Calculated properties

InGaZnO4 in the amorphous phase, Zn atom (bonded to 4 O; 3.92 Å from the defect) at an O vacancy holding one H (charge +1; as H on metal; the missing O was bonded to 1 In, 1 Ga and 2 Zn; nearest metals Ga at 2.0 Å, Zn at 2.2 Å, Zn at 2.4 Å, In at 3.0 Å and Ga at 3.1 Å) by r2SCAN (remark: not checked against measurements; a learned potential made the glass; without the cell's charged background, about 0.2 eV higher per unit of positive charge; with the core hole its sign may differ) => initial-state Zn 1s binding-energy shift (relative to its element's mean in the defect-free film) -0.02 eV, initial-state Zn 1s binding-energy shift (relative to the same atom without the defect) -0.07 eV
ruthenium monosilicide (RuSi) [Pm-3m, No. 221], Cl_i migration, rate-limiting transition state for 3D diffusion, Cl with 4 Si and 2 Ru neighbors by r2SCAN (remark: rough, from a coarse k-mesh) => relaxation volume 27.2 Å³